Formula & Space group & Case & Functional & Remark & Result \\
\hline
threefold-coordinated Ge atom bonded to two Ge and one O, close to the SiO$_{2}$/Ge(001) interface & - & 0.6 Å into the Ge from interface 1, total charge 0, reaction: Ge• + HCl → Ge-Cl + H & HSE & one path at one site in one model; a route with other bond changes is lower; the released atom ends up bonded, not free; an end point may not be fully relaxed; may include a change elsewhere in the stack; more than one step, with one saddle converged; the path dips below its start; not checked against measurements & forward energy barrier 1.32 eV \\
wet-etch step in which aqueous F⁻ together with NH$_{4}$⁺ breaks the Ge-Si bond of GeH(SiH$_{3}$)$_{2}$-SiH$_{3}$ (cluster model for SiGe) & - & microsolvated by 3 additional H2O, c(preassociated etchant) = 1 mol/L, direct path without an adduct & ωB97M-V/SMD//B3LYP-D4 & this method missed its lab check; the change with temperature is unreliable; ωB97M-V's barriers for Ge and SiGe are far above those from measured etch rates & ΔG‡ at 80 °C (maximum rise in G from the reactants or any prior minimum) 184.0 kJ mol⁻¹; log10 of the Eyring rate constant per bond (s⁻¹) at 80 °C and 1 M preassociated etchant -14.4 \\
Al2SbAs & P-4m2 & H on As's site, an ordered alloy, in the growth that favours it most, with chemical potentials relative to the elements of -0.71 eV for H and -1.22 eV for As & r²SCAN+rVV10 with HSE06 band edges & a lower state may be missing; not checked against measurements & energy of formation for net charge +2 with the electron chemical potential at the VBM 2.14 eV; energy of formation for net charge +1 with the electron chemical potential at the VBM 2.75 eV \\
C-type Y$_{2}$O$_{3}$ & - & germanium-fluorine pair (Ge$_{Y}$–F$_{O}$), charge -1, spin 1/2, on the Y site with 6 O at a mean 2.28 Å, about C1 symmetry, nucleus: Y with 1 F at 2.22 Å and 5 O at 2.23 to 2.34 Å, 3.48 Å from the atom with the most spin & DD-PBE0 on HSE06 geometries & the isotropic part lacks core polarization & A$_{iso}$(⁸⁹Y) -10.7 MHz; Y-89 axial HFCC b (A∥ = a$_{iso}$ + 2b) -1.72 MHz \\
CN* → C* + N* on N-precovered Ir(111) (5.8 N/nm²) & - & A = 1.03 nm² & rev-vdW-DF2 & the barrier may be too high, as the path starts above the reactants' lowest state & length of the breaking C-N bond in the transition state 1.88 Å; TS imaginary mode frequency with a frozen slab (absolute value) 525 cm-1; transition-state net Bader charge of the adsorbate -0.82 e; ΔE$_{ZPE}$‡ for the forward reaction -0.08 eV \\
galena (PbS) & Fm-3m & interstitial Cl & r²SCAN+rVV10 & the guest may have taken a host atom's site & Bader charge of the Cl atom in charge state +1 -0.72 e \\
B-Ta$_{2}$O$_{5}$ & - & cobalt at an interstitial site & HSE & a lower state may be missing; a further charge may be stable; this method missed its lab check & lowest charge state that is stable 0.00 e \\
AbbA–CaaC–AbbA–BaaB-stacked 4L GaS & - & site order: bottom to top, uppercase = anion & r²SCAN+rVV10 & not checked against measurements & average electrostatic potential at the atoms of layer 2 relative to those of layer 1 (layers numbered from the bottom) 16.9 mV; interlayer charge transfer (electrons moving from layer 1 up to layer 2) -0.55 ×10¹² cm⁻²; average electrostatic potential at the atoms of layer 3 relative to those of layer 2 (layers numbered from the bottom) -10.6 mV; interlayer charge transfer (electrons moving from layer 2 up to layer 3) 0.53 ×10¹² cm⁻²; average electrostatic potential at the atoms of layer 4 relative to those of layer 3 (layers numbered from the bottom) -6.1 mV; interlayer charge transfer (electrons moving from layer 3 up to layer 4) 0.02 ×10¹² cm⁻² \\
fluorinated monoclinic HfO$_{2}$($\bar{1}$11) surface with 18.3 F atoms per nm² & - & one impact of a neutral 25 eV Xe atom, normal incidence, aim point 0.1 Å from the highest-lying Hf, line–atom distances 0.54 Å (F, 1.8 Å above top) and 0.10 Å (Hf, at top), 0 K slab & r²SCAN molecular dynamics & one trajectory, not a mean & largest depth attained by Xe along the inward normal from the uppermost host atom (negative above it) -1.66 Å; minimum projectile–F separation during the impact 1.96 Å; minimum projectile–Hf separation during the impact 2.18 Å; minimum projectile–O separation during the impact 2.53 Å \\
Mg and Zr co-doped wurtzite AlN (16.7% and 16.7% of cation sites, respectively) & - & (0001) film, +2% biaxial strain, one Al$_{32}$Mg$_{8}$Zr$_{8}$N$_{48}$ SQS, lowest-barrier unconstrained switching path found, 48 f.u. & LDA & not checked against measurements & energy barrier to polarisation reversal, ΔE$_{b}$ 48.9 meV per formula unit \\
a-Si:H with C_H = 10 at.% (simulation cell: H$_{12}$Si$_{108}$) & - & reaction Si-H + HCl → Si-Cl + H2 of one molecule with one Si-H bond, reacting bond 1.49 Å long, chosen for a low transition-state energy, attacked atom Si bonded to H (1.49 Å) and three Si (2.34, 2.36, 2.37 Å), leaving atom H bonded to 1 Si & PBE0-D3(BJ) on r²SCAN+rVV10 geometries & the same calculation in r2SCAN+rVV10 missed its lab check on reaction energies; a learned potential made the glass; some cells of the glass have a lower form & E$_{products}$ − E$_{reactants}$ (free molecule and empty glass as reactants, byproduct removed to the gas phase) 0.04 eV \\
Si & - & carbon-platinum pair (C$_{i}$–Pt$_{Si}$), total magnetic moment 1 μB for q = +1 and 0 μB for q = 0, metastable configuration at q = +1 & HISS & the same atoms are lower as another defect; the spin is unsure; this method missed its lab check & E(+/0) - E$_{VBM}$ 0.23 eV; E$_{CBM}$ - E(+/0) 1.19 eV \\
amorphous Ga-Zn oxide (Ga:Zn = 2:1) & - & O atom (bonded to 2 Ga and 1 Zn; 3.90 Å from the defect) at interstitial H (charge -1; as a hydroxyl; nearest metals Ga at 2.4 Å, Ga at 2.4 Å, Ga at 2.6 Å, Ga at 2.9 Å and Ga at 3.0 Å) & LAK on r²SCAN geometries & such values missed their lab check; a learned potential made the glass; metals trap two of the electrons; includes a lasting rearrangement of the glass & electric quadrupole coupling constant C_Q of the O-17 nucleus 5.45 MHz \\
cubic Ni$_{3}$Al & Pm$\bar{3}$m, No. 221 & O atoms randomly occupying interstitial sites, concentration of 5.8 per 100 lattice sites, magnetic moments initialized parallel & r²SCAN on PBEsol geometries & any ferromagnetism of this host is weak, and may not be real; this functional tends to overestimate metals' moments & density of states at the Fermi level 0.67 states/(eV atom) \\
rock salt Al0.67Sc0.33N with As on 4.17% of the anion sites & - & zero pressure, one Al$_{32}$Sc$_{16}$N$_{46}$As$_{2}$ SQS & HSE06 on r²SCAN+rVV10 geometries & not checked against measurements & ΔE$_{v}$ relative to wurtzite (anion alignment) 1.08 eV; conduction band minimum relative to that of the wurtzite phase, anion-aligned -0.64 eV \\
4H-SiC & P6$_{3}$mc, No. 186 & oxygen-germanium pair (O$_{C}$–Ge$_{Si}$), 4H polytype, charge +2, on the C site with 4 Si at 1.88 to 1.90 Å and the Si site with 4 C at 1.89 to 1.90 Å, atom: Ge with 3 C at 1.90 Å and 1 O at 2.24 Å, part of the defect & r²SCAN ΔSCF & such values missed their lab check & Ge 2p core-level binding energy shift relative to substitutional Ge on the Si site in charge state 0 1.72 eV; initial-state contribution to the Ge 2p core-level shift relative to substitutional Ge on the Si site in charge state 0 1.73 eV; Ge 2p XPS shift due to final-state effects (referenced to germanium substituting for silicon in the 0 charge state) -0.01 eV \\
SiH$_{2}$Cl$_{2}$ adsorbed on a silicon-terminated C54 TiSi$_{2}$(111) surface already carrying 4.4 CH$_{3}$CH(CH$_{3}$)O per square nanometer & - & A = 1.36 nm² & rev-vdW-DF2 & the search may have missed a lower arrangement of the layer; a rough estimate, and no saddle & adlayer penetration energy, referenced to the gas-phase molecule 1.20 eV \\
sinoite (Si$_{2}$N$_{2}$O) & - & nitrogen-fluorine pair (N$_{O}$–F$_{O}$), charge +1, spin 1/2, about Cs symmetry, nucleus: N with 2 Si at 1.70 Å, part of the defect and with the most spin & HSE & - & a$_{iso}$(¹⁴N) 26.2 MHz; ¹⁴N dipolar HFCC A$_{dip}$ (A∥ = A$_{iso}$ + 2A_dip) 38.2 MHz; quadrupolar coupling constant C$_{Q}$ for nitrogen-14 5.45 MHz; nuclear quadrupole coupling asymmetry η 0.49; spin density integrated over the atom's Voronoi cell 0.831 electrons; N$_{s}$↑ − N$_{s}$↓ in the atom's PAW sphere 0.020 electrons \\
Ni(C2H5)Cl adsorbed on Al-terminated NiAl(100) & - & - & rev-vdW-DF2 & - & r(C–C) within the adsorbate 1.53 Å; Ni–Cl bond distance in the adsorbate 2.35 Å \\
O vacancy in the vicinity of the a-SiO$_{2}$/a-HfO$_{2}$ interface (model no. 2) & - & 0.3 Å into the amorphous HfO2 from interface 1, total charge 0, reaction: the O vacancy + H2 → 2 H on its cations & r²SCAN+rVV10 & one path at one site in one model; the H2 is bound to the site; may include a change elsewhere in the stack; the start was held apart, and is no minimum; a doubtful saddle; no saddle lies above both ends; not checked against measurements & forward energy barrier 0.00 eV \\
Al$_{2}$O$_{3}$-covered Si(001) & - & Si dangling bond (backed by two Si and one O) (charge +1; 0.1 Å into the Si from the interface; nearest its centre are Si at 0.0 Å, O at 1.7 Å and O at 1.8 Å) in a stack & PBEsol on HSE06 geometries & atoms' shifts narrowly missed their lab check; one small model of the interface & initial-state shift in the 2p binding energy of one silicon atom caused by the defect centered 0.0 Å away 2.01 eV; initial-state shift in the 1s binding energy of one oxygen atom caused by the defect centered 1.7 Å away 1.09 eV; initial-state shift in the 1s binding energy of one oxygen atom caused by the defect centered 1.8 Å away 2.70 eV; defect-induced ΔE$_{B}$(Si 2p) (initial state, one atom 2.4 Å from the defect center, lower of 2 distinct values there) 0.47 eV; initial-state Si 2p core-level shift (CLS) in binding energy due to the defect for a single atom at 2.4 Å from its centre (higher in value of 2 inequivalent sites there) 0.70 eV; initial-state shift in the 2p binding energy of one aluminum atom caused by the defect centered 2.7 Å away 1.32 eV \\
H-passivated Si$_{0.5}$Ge$_{0.5}$(100)-2×1 (1 H/dimer atom) at an added O coverage of 13.1 atoms nm⁻² & - & cell area 1.23 nm² & r²SCAN+rVV10 & a rebuilt layer, which a real surface needn't reach; one random arrangement of the alloy & N$_{broken}$ (back bonds, per cell) 19 \\
tetragonal MgZnSe$_{2}$ & P$\bar{4}$m2, No. 115 & molybdenum at an interstitial site, ordered alloy & DD-RSH-CAM & a lower state may be missing; less sure for a partly filled d or f shell; this method missed its lab check & E(3+/2+) - E$_{VBM}$ 1.27 eV; E$_{CBM}$ - E(3+/2+) 2.49 eV; E(2+/+) - E$_{VBM}$ 2.11 eV; E$_{CBM}$ - E(2+/+) 1.64 eV; E(+/0) - E$_{VBM}$ 3.13 eV; E$_{CBM}$ - E(+/0) 0.63 eV \\
GaAs & - & vacancy-silicon pair (Va$_{As}$–Si$_{Ga}$), charge +1, spin 1/2, about Cs symmetry, nucleus: Ga with 4 As at 2.44 to 2.49 Å, 4.04 Å from the atom with the most spin & HSE & this charge is never the stable one; the isotropic part lacks core polarization & principal value of A(⁶⁹Ga) closest to zero 54.1 MHz; gallium-69 hyperfine parameter along the principal axis of second-strongest coupling 55.1 MHz; gallium-69 hyperfine parameter along the principal axis of strongest coupling 78.0 MHz \\